Computed values

| Compound | Space group | System | Theory | Remark | Result |
|---|---|---|---|---|---|
| ammonium trifluoroberyllate | P2₁/c | electrons as charge carriers | HSE06+SOC | - | thermopower S with 1e+18 carriers/cm³ at 600 K -521 μV/K; thermopower S with 1e+19 carriers/cm³ at 600 K -324 μV/K; thermopower S with 1e+20 carriers/cm³ at 600 K -145 μV/K |
| BaPdTe | I4₁md | hole transport | r²SCAN+SOC | The undoped crystal's own electrons and holes change the coefficient by 10 μV/K or more up to 10¹⁸ per cm³ at 600 K and up to 10¹⁹ at 900 K, and the second set's often at heavier doping and lower temperature too. Those values hang on the gap, and on giving electrons and holes the same relaxation time. r2SCAN usually makes a gap too narrow. HSE06 gives these bands a gap of 1.08 eV | thermopower S with 1e+18 carriers/cm³ at 600 K 573 μV/K; thermopower S with 1e+19 carriers/cm³ at 600 K 450 μV/K; thermopower S with 1e+20 carriers/cm³ at 600 K 258 μV/K; thermopower S with 1e+21 carriers/cm³ at 600 K 96 μV/K |
| α-FeP4 | P21/c | electrons | r²SCAN+SOC | The undoped crystal's own electrons and holes change the coefficient by 10 μV/K or more up to 10¹⁸ per cm³ at 900 K, and the second set's often at heavier doping and lower temperature too. Those values hang on the gap, and on giving electrons and holes the same relaxation time. r2SCAN usually makes a gap too narrow | thermopower S with 1e+18 carriers/cm³ at 600 K -682 μV/K; thermopower S with 1e+19 carriers/cm³ at 600 K -485 μV/K; thermopower S with 1e+20 carriers/cm³ at 600 K -294 μV/K; thermopower S with 1e+21 carriers/cm³ at 600 K -137 μV/K |
| Ca₃N₂OZn | P4/mmm | electrons as charge carriers | HSE06+SOC | - | thermopower S with 1e+18 carriers/cm³ at 600 K -675 μV/K; thermopower S with 1e+19 carriers/cm³ at 600 K -477 μV/K; thermopower S with 1e+20 carriers/cm³ at 600 K -281 μV/K; thermopower S with 1e+21 carriers/cm³ at 600 K -101 μV/K |
| Sr(IO₃)₂·H₂O | C2/c | hole transport | r²SCAN+SOC | - | thermopower S with 1e+18 carriers/cm³ at 600 K 736 μV/K; thermopower S with 1e+19 carriers/cm³ at 600 K 538 μV/K; thermopower S with 1e+20 carriers/cm³ at 600 K 340 μV/K; thermopower S with 1e+21 carriers/cm³ at 600 K 147 μV/K |
| lanthanum borogermanate | P3₁ | hole transport | HSE06+SOC | - | thermopower S with 1e+18 carriers/cm³ at 600 K 747 μV/K; thermopower S with 1e+19 carriers/cm³ at 600 K 548 μV/K; thermopower S with 1e+20 carriers/cm³ at 600 K 349 μV/K; thermopower S with 1e+21 carriers/cm³ at 600 K 140 μV/K |
| Ga₅HO₈ | P6₃mc | hole transport | HSE06+SOC | - | thermopower S with 1e+18 carriers/cm³ at 600 K 814 μV/K; thermopower S with 1e+19 carriers/cm³ at 600 K 616 μV/K; thermopower S with 1e+20 carriers/cm³ at 600 K 418 μV/K; thermopower S with 1e+21 carriers/cm³ at 600 K 224 μV/K |
| α-gallia | - | hole transport | r²SCAN+SOC | - | thermopower S with 1e+18 carriers/cm³ at 600 K 824 μV/K; thermopower S with 1e+19 carriers/cm³ at 600 K 626 μV/K; thermopower S with 1e+20 carriers/cm³ at 600 K 428 μV/K; thermopower S with 1e+21 carriers/cm³ at 600 K 237 μV/K |
| LaYCu2O2Te2 | P4mm | electrons | r²SCAN+SOC | - | thermopower S with 1e+18 carriers/cm³ at 600 K -636 μV/K; thermopower S with 1e+19 carriers/cm³ at 600 K -438 μV/K; thermopower S with 1e+20 carriers/cm³ at 600 K -243 μV/K; thermopower S with 1e+21 carriers/cm³ at 600 K -84 μV/K |
| DyCuW2O8 | P-1 | electrons | hybrid DFT (HSE06) | - | thermopower S with 1e+18 carriers/cm³ at 600 K -692 μV/K; thermopower S with 1e+19 carriers/cm³ at 600 K -494 μV/K; thermopower S with 1e+20 carriers/cm³ at 600 K -298 μV/K; thermopower S with 1e+21 carriers/cm³ at 600 K -120 μV/K |
| half-Heusler RhScTe | - | hole transport | HSE06+SOC | - | thermopower S with 1e+18 carriers/cm³ at 600 K 498 μV/K; thermopower S with 1e+19 carriers/cm³ at 600 K 304 μV/K; thermopower S with 1e+20 carriers/cm³ at 600 K 140 μV/K; thermopower S with 1e+21 carriers/cm³ at 600 K 56 μV/K |
| BiLiO₄Pd₂ | P4/nmm | electrons as charge carriers | HSE06+SOC | - | thermopower S with 1e+18 carriers/cm³ at 600 K -558 μV/K; thermopower S with 1e+19 carriers/cm³ at 600 K -362 μV/K; thermopower S with 1e+20 carriers/cm³ at 600 K -177 μV/K; thermopower S with 1e+21 carriers/cm³ at 600 K -64 μV/K |
| Y3In3TiS8 | R-3m | holes | HSE06+SOC | - | thermopower S with 1e+18 carriers/cm³ at 600 K 240 μV/K; thermopower S with 1e+19 carriers/cm³ at 600 K 240 μV/K; thermopower S with 1e+20 carriers/cm³ at 600 K 92 μV/K |
| disodium disulfate | P1̄ | hole transport | HSE06+SOC | The holes are so heavy that they may hop rather than move in bands, which the calculation assumes | thermopower S with 1e+18 carriers/cm³ at 600 K 776 μV/K; thermopower S with 1e+19 carriers/cm³ at 600 K 577 μV/K; thermopower S with 1e+20 carriers/cm³ at 600 K 379 μV/K; thermopower S with 1e+21 carriers/cm³ at 600 K 179 μV/K |
| F₆RhSc | R3̄ | electrons as charge carriers | r²SCAN+SOC | - | thermopower S with 1e+18 carriers/cm³ at 600 K -807 μV/K; thermopower S with 1e+19 carriers/cm³ at 600 K -609 μV/K; thermopower S with 1e+20 carriers/cm³ at 600 K -410 μV/K; thermopower S with 1e+21 carriers/cm³ at 600 K -212 μV/K |
| CuS2F | C2221 | electrons | HSE06+SOC | - | thermopower S with 1e+18 carriers/cm³ at 600 K -3 μV/K; thermopower S with 1e+19 carriers/cm³ at 600 K -4 μV/K; thermopower S with 1e+20 carriers/cm³ at 600 K -5 μV/K; thermopower S with 1e+21 carriers/cm³ at 600 K -20 μV/K |
| CsH₅N₂ | Pnma | hole transport | HSE06+SOC | The holes are so heavy that they may hop rather than move in bands, which the calculation assumes | thermopower S with 1e+18 carriers/cm³ at 600 K 824 μV/K; thermopower S with 1e+19 carriers/cm³ at 600 K 626 μV/K; thermopower S with 1e+20 carriers/cm³ at 600 K 427 μV/K; thermopower S with 1e+21 carriers/cm³ at 600 K 225 μV/K |
| LaOS | Cmce | hole transport | r²SCAN+SOC | - | thermopower S with 1e+18 carriers/cm³ at 600 K 621 μV/K; thermopower S with 1e+19 carriers/cm³ at 600 K 423 μV/K; thermopower S with 1e+20 carriers/cm³ at 600 K 225 μV/K; thermopower S with 1e+21 carriers/cm³ at 600 K 52 μV/K |
| C4H7N8NaO3 | P-1 | electrons | HSE06+SOC | - | thermopower S with 1e+18 carriers/cm³ at 600 K -730 μV/K; thermopower S with 1e+19 carriers/cm³ at 600 K -531 μV/K; thermopower S with 1e+20 carriers/cm³ at 600 K -333 μV/K; thermopower S with 1e+21 carriers/cm³ at 600 K -138 μV/K |
| sodium orthoantimonate | P2/c | hole transport | r²SCAN+SOC | The holes are so heavy that they may hop rather than move in bands, which the calculation assumes | thermopower S with 1e+18 carriers/cm³ at 600 K 851 μV/K; thermopower S with 1e+19 carriers/cm³ at 600 K 653 μV/K; thermopower S with 1e+20 carriers/cm³ at 600 K 454 μV/K; thermopower S with 1e+21 carriers/cm³ at 600 K 254 μV/K |
| silicon ditelluride | I4̄2d | hole transport | r²SCAN+SOC | The undoped crystal's own electrons and holes change the coefficient by 10 μV/K or more up to 10¹⁸ per cm³ at 900 K, and the second set's often at heavier doping and lower temperature too. Those values hang on the gap, and on giving electrons and holes the same relaxation time. r2SCAN usually makes a gap too narrow. HSE06 gives these bands a gap of 1.35 eV | thermopower S with 1e+18 carriers/cm³ at 600 K 533 μV/K; thermopower S with 1e+19 carriers/cm³ at 600 K 339 μV/K; thermopower S with 1e+20 carriers/cm³ at 600 K 178 μV/K; thermopower S with 1e+21 carriers/cm³ at 600 K 102 μV/K |
| Ba₂CaO₆Pd₃ | Fmmm | hole transport | r²SCAN+SOC | - | thermopower S with 1e+18 carriers/cm³ at 600 K 738 μV/K; thermopower S with 1e+19 carriers/cm³ at 600 K 539 μV/K; thermopower S with 1e+20 carriers/cm³ at 600 K 340 μV/K; thermopower S with 1e+21 carriers/cm³ at 600 K 132 μV/K |
| CdMg₂Se₄Zn | I4̄2m | hole transport | HSE06+SOC | - | thermopower S with 1e+18 carriers/cm³ at 600 K 649 μV/K; thermopower S with 1e+19 carriers/cm³ at 600 K 451 μV/K; thermopower S with 1e+20 carriers/cm³ at 600 K 260 μV/K; thermopower S with 1e+21 carriers/cm³ at 600 K 108 μV/K |
| CuK₂S₄V | Fddd | electrons as charge carriers | r²SCAN+SOC | The undoped crystal's own electrons and holes change the coefficient by 10 μV/K or more up to 10¹⁸ per cm³ at 900 K, and the second set's often at heavier doping and lower temperature too. Those values hang on the gap, and on giving electrons and holes the same relaxation time. r2SCAN usually makes a gap too narrow. HSE06 gives these bands a gap of 2.29 eV | thermopower S with 1e+18 carriers/cm³ at 600 K -744 μV/K; thermopower S with 1e+19 carriers/cm³ at 600 K -546 μV/K; thermopower S with 1e+20 carriers/cm³ at 600 K -348 μV/K; thermopower S with 1e+21 carriers/cm³ at 600 K -156 μV/K |
| Ba₄O₆Pd | R3̄c | hole transport | HSE06+SOC | - | thermopower S with 1e+18 carriers/cm³ at 600 K 632 μV/K; thermopower S with 1e+19 carriers/cm³ at 600 K 434 μV/K; thermopower S with 1e+20 carriers/cm³ at 600 K 243 μV/K; thermopower S with 1e+21 carriers/cm³ at 600 K 100 μV/K |
| KH3F4 | R-3c | holes | r²SCAN+SOC | The holes are so heavy that they may hop rather than move in bands, which the calculation assumes | thermopower S with 1e+18 carriers/cm³ at 600 K 941 μV/K; thermopower S with 1e+19 carriers/cm³ at 600 K 743 μV/K; thermopower S with 1e+20 carriers/cm³ at 600 K 544 μV/K; thermopower S with 1e+21 carriers/cm³ at 600 K 346 μV/K |
| CuKSe₃Zr | Cmcm | hole transport | HSE06+SOC | - | thermopower S with 1e+18 carriers/cm³ at 600 K 542 μV/K; thermopower S with 1e+19 carriers/cm³ at 600 K 345 μV/K; thermopower S with 1e+20 carriers/cm³ at 600 K 158 μV/K; thermopower S with 1e+21 carriers/cm³ at 600 K 54 μV/K |
| Ag₂HgSSe₃Si | Cm | electrons as charge carriers | HSE06+SOC | - | thermopower S with 1e+18 carriers/cm³ at 600 K -377 μV/K; thermopower S with 1e+19 carriers/cm³ at 600 K -191 μV/K; thermopower S with 1e+20 carriers/cm³ at 600 K -71 μV/K |
| BaS₂Zn | Pnma | electrons as charge carriers | HSE06+SOC | - | thermopower S with 1e+18 carriers/cm³ at 600 K -488 μV/K; thermopower S with 1e+19 carriers/cm³ at 600 K -293 μV/K; thermopower S with 1e+20 carriers/cm³ at 600 K -123 μV/K |
| AsMg₂O₇P | Cm | hole transport | HSE06+SOC | - | thermopower S with 1e+18 carriers/cm³ at 600 K 757 μV/K; thermopower S with 1e+19 carriers/cm³ at 600 K 558 μV/K; thermopower S with 1e+20 carriers/cm³ at 600 K 361 μV/K; thermopower S with 1e+21 carriers/cm³ at 600 K 170 μV/K |
| InLaO₆W | P3̄1c | hole transport | HSE06+SOC | The holes are so heavy that they may hop rather than move in bands, which the calculation assumes | thermopower S with 1e+18 carriers/cm³ at 600 K 842 μV/K; thermopower S with 1e+19 carriers/cm³ at 600 K 644 μV/K; thermopower S with 1e+20 carriers/cm³ at 600 K 446 μV/K; thermopower S with 1e+21 carriers/cm³ at 600 K 251 μV/K |
| Ba₂N₃Ta | C2/c | hole transport | r²SCAN+SOC | - | thermopower S with 1e+18 carriers/cm³ at 600 K 784 μV/K; thermopower S with 1e+19 carriers/cm³ at 600 K 585 μV/K; thermopower S with 1e+20 carriers/cm³ at 600 K 387 μV/K; thermopower S with 1e+21 carriers/cm³ at 600 K 194 μV/K |